Simulation summary

When MnAl [Pm-3m] (-0.8% biaxial strain in the (110) plane) is calculated with DFT (LDA) (remark: doubtful), the E_strained − E_unstrained is 1.653 meV atom⁻¹.
When 2H-WSe2 [P63/mmc] (+5.4% shear strain between [11-20] and [0001]) is calculated with r2SCAN+D3(BJ), the E_strained − E_unstrained is 2.993 meV atom⁻¹ and the shear stress is 0.788 GPa.
We ran MACE-MPA-0 (machine-learned potential) on rhombohedral NaDyS₂ [#166] (+2% biaxial strain parallel to (112̄0), zero out-of-plane strain) and found that its E_strained − E_unstrained is 5.475 meV atom⁻¹ and its average in-plane normal stress (+ tensile, − compressive) is 1.826 GPa.
When monoclinic ordered Al₁.₅Ga₀.₅O₃ [#7] (uniaxial strain ε = -1% along [010]) is calculated with DFT-PBEsol, the E_strained − E_unstrained is 1.048 meV atom⁻¹ and the stress along the uniaxial loading direction (positive for tension) is -3.901 GPa.
When tetragonal TiPd₇ [#139] (+1.2% (100) biaxial strain) is calculated with PET-OMAD-S (machine-learned potential), the E_strained − E_unstrained is 2.420 meV atom⁻¹ and the average in-plane normal stress (+ tensile, − compressive) is 2.187 GPa.
When Ir5Al4Ge [P4/mmm] (-1% uniaxial strain along [110]) is calculated with DFT-HSE06 (remark: doubtful), the E_strained − E_unstrained is 1.274 meV atom⁻¹.
When TaNi5 [P-62m] (-4.5% uniaxial strain along [0001]) is calculated with OFR2, the E_strained − E_unstrained is 23.98 meV atom⁻¹ and the stress along the uniaxial loading direction (positive for tension) is -14.62 GPa.
We ran DFT-r2SCAN on ScGaAl2N4 [P-42m] (+1% biaxial strain in the (001) plane) and found that its E_strained − E_unstrained is 1.524 meV atom⁻¹ and its average in-plane normal stress (+ tensile, − compressive) is 2.141 GPa.
We ran PET-OMat-S (machine-learned potential) on aluminum nitride ([0001]–[11̄00] shear strain: +2.25%) and found that its E_strained − E_unstrained is 1.888 meV atom⁻¹ and its shear stress is 2.559 GPa.
When trigonal Hg₃SSe₂ [#156] (uniaxial strain ε = -0.8% along [112̄0]) is calculated with DFT-r2SCAN, the E_strained − E_unstrained is 0.178 meV atom⁻¹ and the stress along the uniaxial loading direction (positive for tension) is -0.273 GPa.
When rhombohedral B₄PAsSb₂ [#160] (uniaxial strain ε = -1% along [112̄0]) is calculated with DFT (LDA), the E_strained − E_unstrained is 1.255 meV atom⁻¹ and the stress along the uniaxial loading direction (positive for tension) is -2.659 GPa.
When monoclinic AlIn₃P₃Sb [#6] (uniaxial strain ε = -1.2% along [100]) is calculated with DFT-r2SCAN, the E_strained − E_unstrained is 0.703 meV atom⁻¹ and the stress along the uniaxial loading direction (positive for tension) is -0.702 GPa.
We ran DFT-r2SCAN on cubic ScNiAs [#216] (-1.5% (001) biaxial strain) and found that its E_strained − E_unstrained is 5.970 meV atom⁻¹ and its average in-plane normal stress (+ tensile, − compressive) is -3.839 GPa.
When orthorhombic Pb₃SeTe₂ [#71] (+2% biaxial strain parallel to (001), zero out-of-plane strain) is calculated with BEEF-vdW, the E_strained − E_unstrained is 7.349 meV atom⁻¹ and the average in-plane normal stress (+ tensile, − compressive) is 1.635 GPa.
We ran r2SCAN+SOC on Li3MoO3F3 [R3] (+2% biaxial strain in the (0001) plane) and found that its E_strained − E_unstrained is 3.615 meV atom⁻¹ and its average in-plane normal stress (+ tensile, − compressive) is 2.745 GPa.
When monoclinic Pb₃Sn₃SeS₅ [#8] (+1.5% biaxial strain parallel to (100), zero out-of-plane strain) is calculated with MACE-MPA-0 (machine-learned potential), the E_strained − E_unstrained is 1.782 meV atom⁻¹ and the average in-plane normal stress (+ tensile, − compressive) is 0.652 GPa.